Calculated properties

harmonic transition-state theory on r2SCAN+rVV10//rev-vdW-DF2 predicts that the decomposition C₂H₅* → CH₃CH* + H* over Al-terminated γ-TiAl(110) (remark: the same calculation in rev-vdW-DF2 missed its lab check on barriers; the slab's lower magnetic state isn't used) has a log10(k_f/s⁻¹) at 200 °C of 6.7, a log10(k_f/s⁻¹) at 300 °C of 7.7, a log10(k_f/s⁻¹) at 400 °C of 8.4 and a log10 of the reverse rate constant in s⁻¹ at 300 °C, per site at unit coverages of 1.9.
transition-state theory on r2SCAN-D4//PBE0-D3(BJ) predicts that the gas-phase reaction Si(iBu)(NMe2)3 → SiH(NMe2)3 + Me2C=CH2 (remark: not checked against measurements) has a log10[k∞(200 °C)/s⁻¹] of -20.0, a log10[k∞(300 °C)/s⁻¹] of -14.2 and a log10[k∞(400 °C)/s⁻¹] of -10.1.
r2SCAN meta-GGA predicts that a free-standing 1.75 nm thick (100) film of W [Im-3m] (11 atomic layers, 300 K, current along [001]) (remark: not checked against measurements) has a width-normalized ballistic conductance of 15.6 G₀/nm, a G_ballistic/A of 0.695 ×10¹⁵ S/m², a conductance per unit cross section relative to bulk in the ballistic limit of 0.794 and an electrical conductivity normalized to the bulk value for the same constant relaxation time of 0.386.
RPBE-D3//r2SCAN+rVV10 predicts that PhSH adsorbed on hydroxylated monoclinic ZrO2(-111), with 4.5 bridging OH per nm² (coverage 0.75 per nm², reacted: split into C6H5S (on Zr) and H (on O), 1 S-H bond opened) (remark: not checked against measurements; other products may be lower) has a ΔE_ads, reactive, from the gas phase (exothermic < 0) of -1.39 eV.